When tetragonal Ti<sub>3</sub>V<sub>3</sub>C<sub>5</sub>N [P4/mmm] is calculated with HSE12, the calculated bandgap is 0.00 eV.
When monoclinic AlIn<sub>3</sub>Si<sub>2</sub>S<sub>2</sub> [C2] is calculated with DFT-HSE06 (remark: doubtful: it includes the strain energy of another functional's geometry), the ΔE<sub>mix</sub> vs. I-42d Al<sub>2</sub>SiS and I-42d In<sub>2</sub>SiS is -7.160 meV/atom.
We ran WC on triclinic InSb<sub>2</sub>Te [P-1] and found that its calculated bandgap is 0.00 eV.
We ran SevenNet-0 (machine-learned potential) on Li5InF8 [I-4m2] and found that its cell volume per atom is 10.0 A^3/atom.